Calculated properties

monoclinic CaC2-III, Si-for-C substitution (4-fold site), 1/48 substitution by PBEsol → substitutional energy 1.94 eV